MgPd3P (P2_1/m, #11) by DFT-PBEsol → formation enthalpy -0.6 eV atom⁻¹
Sr2ZnGe2OS6 (P-42_1m, #113) by DFT (r2SCAN) → K0 49 GPa
ZrTa5NiGe2 (Amm2, #38) by PET-OMat-S (machine-learned potential) → formation enthalpy -0.3 eV atom⁻¹
NaLi2Sb (110) surface (Fm-3m, #225), 7.2 Å thin film by MS0 (remark: doubtful: it includes the strain energy of another functional's geometry) → surface energy per unit area 0.6 J/m2
NbCuAl (I4mm, #107) by PET-OMat-S (machine-learned potential) → K0 148 GPa
Mg2IrCu3 (R-3m, #166), neutral B interstitial (B_i), 24 atoms per supercell, pure elements as reference by DFT-PBEsol → E_form 1.0 eV
copper indium sulfide, (010) surface slab, roughly 8 angstroms thick, using the ordered phase's crystallographic axes, outermost sulfur atoms replaced by oxygen by MGGAC → EA 4.1 eV
Co2NiCuAl4 (Amm2, #38), neutral vacant Al site (VAl) (site 2 of 2), 32-atom simulation cell by HISS → near-Fermi-level density of states (DOS, window half-width ≈ 0.4 eV) 0.296 states/eV per atom
Ir3Ni5Si8 (Cm), Pt substituting for Ir (6-fold site), 1 in 6 by SevenNet-l3i5 (machine-learned potential) → energy of substitution 0.0 eV
AlB2-type plutonium diboride (P6/mmm, #191), C atom occupying a B lattice site (CB), on 1 of 24 sublattice sites by SevenNet-l3i5 (machine-learned potential) (remark: not the ground state) → energy of substitution 0.0 eV
Hf3P (I-4, #82) by DFT (r2SCAN) → a-axis length 10.72 Å, unit-cell edge length c 5.276 Å, density 12.40 g/cc, ⟨dNN⟩ 2.678 Å, separation of the closest pair of atoms 2.661 Å
Ti2Ru4PtAl3 (Cm, #8), Ga atom occupying an Al lattice site (GaAl) (next to 3 Al, 8 Ru and 3 Ti), on 1 of 9 sublattice sites by r²SCAN+SOC → near-Fermi-level density of states (DOS, window half-width ≈ 0.4 eV) 0.338 states/eV per atom
BaMgAuAg (R3m), neutral Mg vacancy, 32-atom cell, from the pure elements by r²SCAN+SOC (remark: doubtful: it includes the strain energy of another functional's geometry) → E_form 1.2 eV
AuIn (P6_3/mmc, #194), Pb atom occupying an In lattice site (PbIn), on 1 of 16 sublattice sites by DFT (r2SCAN) → near-Fermi-level density of states (DOS, window half-width ≈ 0.4 eV) 0.367 states/eV per atom
ordered Sr0.8Ca0.2S (100) surface (I4/mmm, #139), 4.2 Å thin film by HISS → calculated electronic band gap 3.9 eV
ZrCoZn (10-10) surface (P-62m, #189), 11.7 Å thin film by MVS → calculated electronic band gap 0.0 eV
WMo2Ge6 (Immm), (010) surface, 12.3 Å film by r²SCAN+SOC (remark: doubtful: it includes the strain energy of another functional's geometry) → surface energy per unit area 1.6 J/m2
TaPt (001) surface (Pmma, #51), 9.9 Å thin film by r²SCAN+SOC → work function 4.1 eV
Cd3Hg3Zn2Se8 (Cmm2, #35) by evGW0@r²SCAN → calculated largest spacing between adjacent energy levels near the Fermi level 0.637 eV, calculated electronic gap between occupied and empty levels 0.637 eV
Tl2ZrSe3 (010) surface (P2_1/m, #11), 8.0 Å thin film by r²SCAN+rVV10 → ionization potential (IP) 5.6 eV
MoTa2AlC3 (Cm, #8) by DFT-PBEsol → volume 11 Å^3/atom
Co2Pd (10-10) surface (P-62m, #189), 11.7 Å thin film by MEAM (force field) → surface energy per unit area 2.1 J/m2
rock-salt lead telluride (110) surface, 9.1 Å thin film by DFT (r2SCAN) → ⟨dNN⟩ 3.060 Å, separation of the film's two opposite outermost atomic planes 7.165 Å, separation of the closest pair of atoms 3.053 Å
Sc2ZrZn, (110) surface slab, roughly 9 angstroms thick, using the ordered phase's crystallographic axes, outermost scandium atoms replaced by yttrium by DFT (LDA) → work function 3.6 eV
Pb2Ti4O9F2 (C2/m, #12), neutral vacant Pb site (VPb), 34 atoms per supercell, pure elements as reference by MACE-MPA-0 (machine-learned potential) → E_form 3.8 eV
Mg5PdCu4 (P4/mmm) by DFT (r2SCAN) → a-axis length 3.128 Å, unit-cell edge length c 15.66 Å, density 5.226 g/cc, ⟨dNN⟩ 2.707 Å, separation of the closest pair of atoms 2.701 Å
Heusler MnRh2Al (110) surface, 6.3 Å thin film by MVS → calculated electronic band gap 0.0 eV
Na2BiSbTe4 (P2/m, #10), neutral vacant Bi site (VBi), 32 atoms per supercell, pure elements as reference by r²SCAN+D3(BJ)-ATM+SOC (remark: doubtful: it includes the strain energy of another functional's geometry) → E_form 2.8 eV
GaAlSb2 (I-42d) by MS0 → mh* (harmonic average over directions) 0.140 m_e
TaMoRu3Pt3 (P-6m2, #187), Ag atom occupying a Ru lattice site (AgRu), on 1 of 9 sublattice sites by DFT-PBEsol → energy of substitution 1.0 eV
Ta7Cr6, (10-11) film, about 8 Å thick by hybrid DFT (HSE06) → work function 4.1 eV
TiNi3Zn2 (10-10) surface (P-3m1, #164), 3.5 Å thin film by r²SCAN+rVV10 → surface energy per unit area 2.3 J/m2